compound & symmetry & system & functional & remark & solute–vacancy binding energy (positive = attractive) [eV] \\
\hline
AuAl2 & Fm-3m & Hf migration by the vacancy mechanism, on Al's site, paired with a vacancy of Al & RPBE on r2SCAN geometries & not checked against measurements & 0.08 \\
MoC & P$\bar{6}$m2 & calcium diffusion by exchange with a vacancy, on the Mo sublattice, in a pair with one Mo vacancy & RPBE on r2SCAN geometries & not checked against measurements; the host rearranges differently round the pair and the lone vacancy & 1.58 \\
ZrN & Fm$\bar{3}$m & iridium diffusion by exchange with a vacancy, on the Zr sublattice, in a pair with one Zr vacancy & r2SCAN & not checked against measurements & 0.08 \\
HfN & Fm$\bar{3}$m & scandium diffusion by exchange with a vacancy, on the Hf sublattice, in a pair with one Hf vacancy & optB86b-vdW on r2SCAN geometries & not checked against measurements & 0.00 \\